First-principles data

The (110) facet of ordered PbTe0.5S0.5 (P4/mmm) (slab thickness = 12.6 Å) was studied in PBE, where its average distance from each atom to its closest neighbor equals 2.913 Å, its film thickness t from the outermost nuclear positions equals 10.18 Å and its shortest nearest-neighbor distance equals 2.702 Å.
Within PBE, the (100) facet of YTeF (P4/nmm) (slab thickness = 6.1 Å) is found to have an average distance from each atom to its closest neighbor of 2.503 Å, a film thickness t from the outermost nuclear positions of 6.433 Å and a shortest nearest-neighbor distance of 2.247 Å.